Computed values

Co3Ga, (100) film, about 7 Å thick, with In for the outermost Ga by DFT (PBEsol) => density of states N(E) averaged over approximately E_F ± 0.2 eV 1.298 states/eV per atom, spin polarisation in the vicinity of the Fermi level -66.51 %, maximum spin magnetic moment on a single atom 1.786 μ_B
MoIr2Al [P4/mmm] by HISS => density of states N(E) averaged over approximately E_F ± 0.2 eV 0.178 states/eV per atom, avg. Fermi velocity v_F 10.78 10⁵ m/s
Ti2Ge [P-62m], (10-10) surface, 6.0 Å film by HSE06 hybrid DFT => density of states N(E) averaged over approximately E_F ± 0.2 eV 0.930 states/eV per atom
Nb2Mo2CN3 [P2/m], (1 1 0) facet, 12.7 Å film by HSE06 hybrid DFT => density of states N(E) averaged over approximately E_F ± 0.2 eV 0.285 states/eV per atom
TiTaMo2 [Cmcm], (1 1 0) facet, 10.3 Å film by HSE06 hybrid DFT => density of states N(E) averaged over approximately E_F ± 0.2 eV 0.889 states/eV per atom
Zr2CrN3 [Immm], (0 1 0) facet, 9.0 Å film by DFT (PBEsol) => density of states N(E) averaged over approximately E_F ± 0.2 eV 0.265 states/eV per atom, maximum spin magnetic moment on a single atom 2.569 μ_B
AuZn [P213], (0 0 1) facet, 7.5 Å film by r2SCAN+SOC (remark: doubtful) => density of states N(E) averaged over approximately E_F ± 0.2 eV 0.272 states/eV per atom
BaIn2Ga [Amm2], (010) surface, 7.6 Å film by HSE06 hybrid DFT => density of states N(E) averaged over approximately E_F ± 0.2 eV 0.525 states/eV per atom
Co2NiCu3 [P3m1], (11-20) facet, 4.9 Å film by HSE06 hybrid DFT => density of states N(E) averaged over approximately E_F ± 0.2 eV 0.262 states/eV per atom, maximum spin magnetic moment on a single atom 2.190 μ_B
MgSc2Zn [Fm-3m], (1 1 0) facet, 4.8 Å film by BLYP => density of states N(E) averaged over approximately E_F ± 0.2 eV 1.092 states/eV per atom
LiSnS2 [R-3m], (10-10) facet, 5.4 Å film by r2SCAN+D3(BJ)-ATM => density of states N(E) averaged over approximately E_F ± 0.2 eV 0.103 states/eV per atom
Sc2PdCu2, (110) slab, about 12 Å thick (on the ordered crystal's own axes), with Ag for the outermost Cu by HSE06 hybrid DFT => density of states N(E) averaged over approximately E_F ± 0.2 eV 0.449 states/eV per atom
Ru2Co3Al5 [P4/mmm], (1 0 1) facet, 11.3 Å film by r2SCAN meta-GGA => density of states N(E) averaged over approximately E_F ± 0.2 eV 0.529 states/eV per atom
LaPdNiGe2 [P4/nmm], (1 0 0) facet, 4.2 Å film by optB88-vdW => density of states N(E) averaged over approximately E_F ± 0.2 eV 0.775 states/eV per atom
Cu2SnTe3 [Imm2] by r2SCAN+SOC => density of states N(E) averaged over approximately E_F ± 0.2 eV 0.093 states/eV per atom
MnFe [R-3m], (11-20) facet, 6.1 Å film by MS1 (remark: doubtful: the cells may be in different spin or electronic states, so their differences needn't come from the stated change) => density of states N(E) averaged over approximately E_F ± 0.2 eV 0.693 states/eV per atom, spin polarisation in the vicinity of the Fermi level 41.99 %, maximum spin magnetic moment on a single atom 3.578 μ_B
Mg5Hf3 [P4/mmm], (1 1 0) facet, 8.8 Å film by HSEsol => density of states N(E) averaged over approximately E_F ± 0.2 eV 0.541 states/eV per atom
Sc4BBr3Cl2 [C2/m], (0 1 0) facet, 7.2 Å film by r2SCAN+SOC => density of states N(E) averaged over approximately E_F ± 0.2 eV 0.536 states/eV per atom
Mg3PdCu [Cmcm] by r2SCAN meta-GGA => density of states N(E) averaged over approximately E_F ± 0.2 eV 0.323 states/eV per atom
Pt3Ni7 [C2/m] by DFT (PBEsol) => density of states N(E) averaged over approximately E_F ± 0.2 eV 1.571 states/eV per atom, spin polarisation in the vicinity of the Fermi level -61.77 %, shear modulus (VRH average) 102.5 GPa, polycrystalline Young's modulus (Hill) 269.4 GPa, maximum spin magnetic moment on a single atom 0.701 μ_B, Poisson's ratio (Voigt–Reuss–Hill average) 0.315
InAl5 [P4/mmm], (110) surface, 8.3 Å film by GAM (remark: doubtful) => density of states N(E) averaged over approximately E_F ± 0.2 eV 0.395 states/eV per atom
Ga5N2P2Sb [R3m] by r2SCAN+SOC (remark: doubtful) => density of states N(E) averaged over approximately E_F ± 0.2 eV 0.154 states/eV per atom
Mg4IrPtAl2 [P-6m2], (11-20) surface, 10.8 Å film by HSE06 hybrid DFT => density of states N(E) averaged over approximately E_F ± 0.2 eV 0.427 states/eV per atom
Pt4Cu5 [I4/mmm], (100) surface, 7.9 Å film by DFT (PBEsol) (remark: doubtful) => density of states N(E) averaged over approximately E_F ± 0.2 eV 0.786 states/eV per atom
Nb2WMo4 [Fmm2], (100) surface, 4.7 Å film by HSE06 hybrid DFT => density of states N(E) averaged over approximately E_F ± 0.2 eV 0.488 states/eV per atom
Sc2HfCu, (110) film, about 9 Å thick (on the ordered crystal's own axes), with Au for the outermost Cu by HISS => density of states N(E) averaged over approximately E_F ± 0.2 eV 0.762 states/eV per atom
FePtCu [Imm2] by AM05 => density of states N(E) averaged over approximately E_F ± 0.2 eV 0.585 states/eV per atom, avg. Fermi velocity v_F 4.459 10⁵ m/s, spin polarisation in the vicinity of the Fermi level -45.98 %, maximum spin magnetic moment on a single atom 2.840 μ_B
Pd2Sn3 [P63/mmc] by DFT (PBEsol) => density of states N(E) averaged over approximately E_F ± 0.2 eV 0.331 states/eV per atom, shear modulus (VRH average) 32.93 GPa, polycrystalline Young's modulus (Hill) 89.27 GPa, C11 139.2 GPa, C12 94.13 GPa, C13 71.60 GPa
Zr4SiC2P [P-6m2], (11-20) facet, 6.7 Å film by DFT (PBEsol) => density of states N(E) averaged over approximately E_F ± 0.2 eV 0.522 states/eV per atom
TiCrN [P4/nmm], (1 0 0) facet, 7.3 Å film by DFT (PBEsol) (remark: doubtful) => density of states N(E) averaged over approximately E_F ± 0.2 eV 0.620 states/eV per atom, spin polarisation in the vicinity of the Fermi level 12.71 %, maximum spin magnetic moment on a single atom 1.319 μ_B
Nb2WCrC2 [P4mm], (1 1 0) facet, 4.4 Å film by HISS (remark: doubtful) => density of states N(E) averaged over approximately E_F ± 0.2 eV 0.375 states/eV per atom
Ba2Sr2Zn, (001) film, about 13 Å thick (on the ordered crystal's own axes), with Eu for the outermost Sr by r2SCAN meta-GGA => density of states N(E) averaged over approximately E_F ± 0.2 eV 0.959 states/eV per atom, spin polarisation in the vicinity of the Fermi level 38.65 %, maximum spin magnetic moment on a single atom 7.393 μ_B